Simulation summary

r2SCAN+rVV10 run on tetragonal Na1 Se4 Ta25 Te6 (P4) finished: theoretical band gap = 0.00 eV